First-principles data

When H₂PO₄⁻-mediated Si–N bond scission in the SiCN model cluster Si(CH₃)(NH₂)₂-NHSiH₃ in water (3 added explicit waters, c(etchant) = 1 mol/L, along the associative path) is calculated with ωB97M-V/SMD//B3LYP-D4 (remark: this method missed its lab check), the Gibbs energy of the reactant complex relative to the separated reactants (25 °C) is 13.1 kJ/mol, the Gibbs energy of the first transition state relative to the separated reactants (Si-O forms, 25 °C) is 27.0 kJ/mol, the Gibbs energy of the first intermediate relative to the separated reactants (adduct, 25 °C) is -15.5 kJ/mol, the Gibbs energy of the second transition state relative to the separated reactants (H transfer, 25 °C) is 7.6 kJ/mol, the Gibbs energy of the second intermediate relative to the separated reactants (adduct, 25 °C) is -10.4 kJ/mol and the Gibbs energy of the third transition state relative to the separated reactants (Si-N breaks, 25 °C) is 8.2 kJ/mol.
We ran PBE0-D3(BJ)/SMD//B3LYP-D4 on the Si–H bond-breaking reaction of Si(SiH₃)₃–H, a cluster model for Si, with F⁻(aq) (6 added explicit waters, c(etchant) = 1 mol/L, along the associative path) (remark: this method missed its lab check) and found that its Gibbs energy of the reactant complex relative to the separated reactants (25 °C) is 30.4 kJ/mol, its Gibbs energy of the first transition state relative to the separated reactants (Si-F forms, 25 °C) is 61.9 kJ/mol, its Gibbs energy of the intermediate relative to the separated reactants (adduct, 25 °C) is 58.1 kJ/mol, its Gibbs energy of the second transition state relative to the separated reactants (Si-H breaks and H transfer, 25 °C) is 112.2 kJ/mol and its Gibbs energy of the product complex relative to the separated reactants (25 °C) is 15.8 kJ/mol.
We ran DLPNO-CCSD(T)/CBS//B3LYP-D4 plus ωB97M-V/SMD solvation on Si–Si bond cleavage by water in the Si cluster model SiH(SiH₃)₂-SiH₃ in the aqueous phase (2 additional explicit water molecules, pure water, direct pathway without an adduct) (remark: this method missed its lab check) and found that its Gibbs energy of the reactant complex relative to the separated reactants (25 °C) is 26.6 kJ/mol, its Gibbs energy of the transition state relative to the separated reactants (Si-O forms, Si-Si breaks and H transfer, 25 °C) is 169.2 kJ/mol and its Gibbs energy of the product complex relative to the separated reactants (25 °C) is -21.1 kJ/mol.
When the aqueous cleavage of the Si-O bond of SiH2(GeH3)-OH (a cluster model of SiGe) by acid hydrolysis with H3O⁺ (3 further explicit waters, etchant at 1 mol/L, associative path) is calculated with ωB97M-V/C-PCM//B3LYP-D4 (remark: this method missed its lab check; probably too high, as the hydronium must stay beside the bond), the Gibbs energy of the reactant complex relative to the separated reactants (25 °C) is 39.8 kJ/mol, the Gibbs energy of the intermediate relative to the separated reactants (adduct, 25 °C) is 45.4 kJ/mol and the Gibbs energy of the product complex relative to the separated reactants (25 °C) is 36.8 kJ/mol.
We ran LC-ωPBE-D3(BJ)/SMD//B3LYP-D4 on Si–Ge bond cleavage in Si(GeH₃)(OH)₂-GeH₃ (a cluster model of SiGe) by F⁻ in aqueous solution (6 added explicit waters, c(etchant) = 1 mol/L, along the associative path) (remark: this method missed its lab check) and found that its Gibbs energy of the reactant complex relative to the separated reactants (25 °C) is 7.1 kJ/mol, its Gibbs energy of the first transition state relative to the separated reactants (Si-F forms, 25 °C) is 39.2 kJ/mol, its Gibbs energy of the first intermediate relative to the separated reactants (adduct, 25 °C) is 27.5 kJ/mol, its Gibbs energy of the second transition state relative to the separated reactants (Si-Ge breaks, 25 °C) is 46.1 kJ/mol, its Gibbs energy of the second intermediate relative to the separated reactants (with the bond broken and a new group on the center, 25 °C) is 25.2 kJ/mol and its Gibbs energy of the third transition state relative to the separated reactants (H transfer, 25 °C) is 27.5 kJ/mol.
When the aqueous cleavage of the Si-O bond of Si(CH3)2(OH)-OSiH3 (a cluster model of a low-k organosilicate) by H2PO4⁻ (3 further explicit waters, etchant at 1 mol/L, associative path) is calculated with LC-ωPBE-D3(BJ)/SMD//B3LYP-D4 (remark: this method missed its lab check), the Gibbs energy of the reactant complex relative to the separated reactants (25 °C) is 10.5 kJ/mol, the Gibbs energy of the first intermediate relative to the separated reactants (adduct, 25 °C) is 90.5 kJ/mol, the Gibbs energy of the second transition state relative to the separated reactants (H transfer, 25 °C) is 95.5 kJ/mol, the Gibbs energy of the second intermediate relative to the separated reactants (adduct, 25 °C) is 69.7 kJ/mol, the Gibbs energy of the third transition state relative to the separated reactants (Si-O breaks, 25 °C) is 98.2 kJ/mol and the Gibbs energy of the product complex relative to the separated reactants (25 °C) is 19.1 kJ/mol.
When the Si–Si oxidation reaction between the ClO⁻ anion and the SiF₃–SiH₃ molecular cluster model of silicon in water (explicit solvation by 3 extra waters, 1 molar etchant, oxidation in more than one elementary step) is calculated with r2SCAN-D4/SMD//B3LYP-D4 (remark: this method missed its lab check), the Gibbs energy of the reactant complex relative to the separated reactants (25 °C) is 33.6 kJ/mol, the Gibbs energy of the intermediate relative to the separated reactants (adduct, 25 °C) is -24.5 kJ/mol, the Gibbs energy of the second transition state relative to the separated reactants (2 Si-O bonds form, Si-Si breaks, O-Cl breaks and 2 H transfers, 25 °C) is 21.0 kJ/mol and the Gibbs energy of the product complex relative to the separated reactants (25 °C) is -502.2 kJ/mol.
We ran PBE0-D3(BJ)/SMD//B3LYP-D4 on OH⁻-mediated Si–Ge bond scission in the SiGe model cluster Si(GeH₃)(OH)₂-GeH₃ in water (2 added explicit waters, c(etchant) = 1 mol/L, along the associative path) (remark: this method missed its lab check) and found that its Gibbs energy of the reactant complex relative to the separated reactants (25 °C) is -26.8 kJ/mol, its Gibbs energy of the first transition state relative to the separated reactants (Si-O forms, 25 °C) is 31.7 kJ/mol, its Gibbs energy of the first intermediate relative to the separated reactants (adduct, 25 °C) is -5.9 kJ/mol, its Gibbs energy of the second intermediate relative to the separated reactants (with the bond broken and a new group on the center, 25 °C) is -42.2 kJ/mol, its Gibbs energy of the third transition state relative to the separated reactants (H transfer, 25 °C) is -35.7 kJ/mol and its Gibbs energy of the product complex relative to the separated reactants (25 °C) is -104.1 kJ/mol.
We ran LC-ωPBE-D3(BJ)/SMD//B3LYP-D4 on the aqueous cleavage of the Si-O bond of Si(OSiH3)(OH)2-OSiH3 (a cluster model of SiO2) by H3PO4 (6 further explicit waters, etchant at 1 mol/L, associative path) (remark: this method missed its lab check) and found that its Gibbs energy of the reactant complex relative to the separated reactants (25 °C) is 23.6 kJ/mol, its Gibbs energy of the first transition state relative to the separated reactants (Si-O forms, 25 °C) is 70.9 kJ/mol, its Gibbs energy of the first intermediate relative to the separated reactants (adduct, 25 °C) is 58.5 kJ/mol, its Gibbs energy of the second transition state relative to the separated reactants (H transfer, 25 °C) is 66.6 kJ/mol, its Gibbs energy of the second intermediate relative to the separated reactants (adduct, 25 °C) is 63.0 kJ/mol and its Gibbs energy of the third transition state relative to the separated reactants (Si-O breaks, 25 °C) is 72.4 kJ/mol.
When the aqueous cleavage of the Si-C bond of Si(OH)F2-CH2SiH3 (a cluster model of SiC or SiCO) by OH⁻ with N(CH3)4⁺ (extra explicit H2O: 3, etchant: 1 mol/L, preassociated, mechanism: associative) is calculated with r2SCAN-D4/SMD//B3LYP-D4 (remark: this method missed its lab check), the Gibbs energy of the reactant complex relative to the separated reactants (25 °C) is -35.3 kJ/mol, the Gibbs energy of the first transition state relative to the separated reactants (Si-O forms and 2 H transfers, 25 °C) is 17.4 kJ/mol, the Gibbs energy of the intermediate relative to the separated reactants (adduct, 25 °C) is -35.9 kJ/mol, the Gibbs energy of the second transition state relative to the separated reactants (Si-C breaks and H transfer, 25 °C) is 82.5 kJ/mol and the Gibbs energy of the product complex relative to the separated reactants (25 °C) is -132.8 kJ/mol.
When the aqueous cleavage of the Ge-Ge bond of Ge(GeH3)(OH)2-GeH3 (a cluster model of germanium) by water (1 further explicit water, in pure water, direct path with no adduct) is calculated with ωB97M-V/SMD//B3LYP-D4 (remark: this method missed its lab check), the Gibbs energy of the reactant complex relative to the separated reactants (25 °C) is 15.1 kJ/mol, the Gibbs energy of the transition state relative to the separated reactants (Ge-O forms, Ge-Ge breaks and H transfer, 25 °C) is 153.3 kJ/mol and the Gibbs energy of the product complex relative to the separated reactants (25 °C) is 4.9 kJ/mol.
We ran r2SCAN-D4/SMD//B3LYP-D4 on the aqueous cleavage of the Si-N bond of Si(NH2)3-NHSiH3 (a cluster model of silicon nitride) by water (helped by H3PO4) (3 further explicit waters, etchant at 1 mol/L, associative path) (remark: this method missed its lab check) and found that its Gibbs energy of the reactant complex relative to the separated reactants (25 °C) is -20.8 kJ/mol, its Gibbs energy of the first intermediate relative to the separated reactants (adduct, 25 °C) is -30.3 kJ/mol, its Gibbs energy of the second transition state relative to the separated reactants (2 H transfers, 25 °C) is -27.6 kJ/mol, its Gibbs energy of the second intermediate relative to the separated reactants (adduct, 25 °C) is -73.9 kJ/mol and its Gibbs energy of the third intermediate relative to the separated reactants (adduct, 25 °C) is -49.9 kJ/mol.